First-principles data

Calculations on EuLiK2Cl6 (space group Fm-3m) with r2SCAN+rVV10 yield a mean electron mass of 5.30 m_e.

Calculations on NaSmSe2 (space group R-3m) with r2SCAN+rVV10 yield a mean electron mass of 0.49 m_e.

With r²SCAN, we obtain for Ac2CuSnO6 (space group C2/m) a mean electron mass of 7.50 m_e.

Calculations on C16H20N2O (space group C2) with r2SCAN+rVV10 yield a mean electron mass of 2.80 m_e.

With r2SCAN+rVV10, we obtain for LuOAt (space group P4/nmm) a mean electron mass of 1.60 m_e.

With r2SCAN+rVV10, we obtain for Pu2Tl3LiS6 (space group C2/m) a mean electron mass of 11.00 m_e.

With r²SCAN, we obtain for NiCs3H5 (space group P4/mbm) a mean electron mass of 0.87 m_e.

With r2SCAN+rVV10, we obtain for Sn2MgBr6 (space group C2/m) a mean electron mass of 0.61 m_e.